Computed values

r²SCAN+rVV10 run on a free-standing (100) film of 6 cation layers cut from monoclinic (P21/c) Hf0.5Zr0.5O2, Hf and Zr in alternate planes, with 1 NH3 taken up on each face per 27 Å² cell (remark: not checked against measurements) finished: mean bond length of NH3 bound to 1 cation (at the surface) = 2.32 Å, mean Bader charge of NH3 bound to 1 cation (at the surface) = 0.08 e, mean bond length of O bound to 2 cations (at the surface) = 1.99 Å, mean Bader charge of O bound to 2 cations (at the surface) = -1.25 e, mean bond length of O bound to 4 cations (at the surface) = 2.23 Å, mean Bader charge of O bound to 4 cations (at the surface) = -1.38 e
r²SCAN+rVV10 run on free-standing (011̄2)-cut membrane of corundum-structured Al₂O₃ (R3̄c) comprising 8 cationic layers, NH₃ adsorbed on both surfaces at 1 per 24 Å² each, indexed to lattice parameters 4.8, 4.8 and 13.0 Å (remark: not checked against measurements) finished: mean bond length of NH3 bound to 1 cation (at the surface) = 2.00 Å, mean Bader charge of NH3 bound to 1 cation (at the surface) = -0.01 e, mean bond length of O bound to 3 cations (at the surface) = 1.87 Å, mean Bader charge of O bound to 3 cations (at the surface) = -1.65 e, mean bond length of O bound to 4 cations (at the surface) = 1.93 Å, mean Bader charge of O bound to 4 cations (at the surface) = -1.68 e